Calculated properties

Formula & Symmetry & Case & Theory & Result & expt. \\
\hline
MgMo2O4 & Fd-3m, No. 227 & - & r2SCAN+U, with HSE06's ε∞ & maximum piezoelectric voltage constant g33 0.0 mV m/N; maximum thickness-mode coupling k_t² for longitudinal bulk acoustic waves 0.0 %; max. thickness-shear k² 0.1 %; highest thin-film figure of merit for energy harvesting (e31,f²/ε) 0.1 GPa & - \\
spinel CuAl5S8 & - & - & r²SCAN & K0 98 GPa & - \\
ordered Bi2Te0.5S2.5 & C2/m, No. 12 & - & HSE06 & computed bandgap 1.02 eV & - \\
Ga3AlP4 & I-42m & - & r²SCAN & electronic dielectric permittivity εel (r2SCAN meta-GGA) 8.82 & - \\
SrCrO4 & P21/c & - & HSE06 & computed minimum direct band gap 4.31 eV & - \\
Ba5Al6O14(110) slab & Cmc21, No. 36 & - & r²SCAN & surface energy γ 0.91 J m-2 & - \\
Ba5Pa3O12 & P-62m & - & r²SCAN & shear modulus G 45 GPa; Young's modulus of elasticity 115 GPa & - \\
CsH2PO2 & Pnma, No. 62 & - & an optimally tuned hybrid with spin-orbit coupling & computed bandgap 8.93 eV & - \\
AgMnInTe3 & Cm & - & r²SCAN & magnetic moment 0.00 μB/atom & - \\
Zr5Al3(411) slab & I4/mcm, No. 140 & - & r²SCAN & work function 3.83 eV & Zr5Al3 (phase not stated): work function = 3 eV (1550 K, approximate) \\
TaMo2B2 & P4/mbm, No. 127 & - & the bands' velocities (r2SCAN, with PBEsol's spin-orbit correction) & unscreened plasma frequency (r2SCAN, spin-orbit corrected where applicable) 4.60 eV & - \\
YAgIn2 & I4/mmm, No. 139 & gap: HSE06 & Meep, on r2SCAN & mask's best-focus shift between two pitches 14.6 nm; contrast for dense lines and spaces on the mask 93.2 % & - \\
8H-BaMnO3 & P63/mmc, No. 194 & - & r2SCAN+U & K0 113 GPa & - \\
Cu2ZrGa & Fm-3m, No. 225 & - & r²SCAN & formation energy per atom -0.33 eV atom⁻¹ & - \\
chalcopyrite CuGaTe2 & I-42d, No. 122 & - & HSE06 & HSE06 Fermi surface complexity factor for electrons 1; minimum eigenvalue of the electron effective mass tensor at the HSE06 level 0.13 m₀; me* (HSE06, heaviest direction) 0.14 m₀; smallest HSE06 direct gap between the first and second conduction bands near the band edge 0.10 eV; assured electron Fermi-surface complexity factor Nv*K* at the HSE06 level 0.9; assured HSE06 electron DOS effective mass 0.10 m₀ & - \\
Mg2Pd5Sn & Pbam, No. 55 & - & r²SCAN & mass density 9.19 g/cc; ΔE vs. competing phases -61 meV/atom; crystal binding energy relative to isolated atoms 4.07 eV atom⁻¹; density of states at the Fermi level 0.20 per eV per atom & - \\
InAsO3 & R3m, No. 160 & - & r²SCAN & magnetic moment 0.00 μB/atom & - \\
CsNaGa2H8 & R-3, No. 148 & - & r²SCAN & shear modulus G 6 GPa; Young's modulus of elasticity 15 GPa & - \\
ZrTi3N4 & Cmmm & - & r²SCAN & e-ph-limited resistivity at 300 K, minimised over current direction 20.20 μΩ cm & - \\
CaAl2Ge2O8 & P-3 & - & r²SCAN & magnetic moment 0.00 μB/atom & - \\
ordered W0.75Mo0.25 & Fm-3m, No. 225 & - & r²SCAN & rms electron velocity at the Fermi level 8.75 10⁵ m/s; intraband plasma frequency for a-axis polarisation 7.18 eV; plasma frequency along the b axis 7.18 eV; ωp,c 7.18 eV & - \\
Cs3MnBr5(310) slab & I4/mcm, No. 140 & - & r²SCAN & surface energy γ 0.16 J m-2 & - \\
Ba3Zr2S7 & I4/mmm, No. 139 & - & r2SCAN+rVV10 & magnetic moment 0.00 μB/atom & - \\
ZnNi3B4O10 & P1, No. 1 & - & r2SCAN+U & magnetic moment 0.00 μB/atom & - \\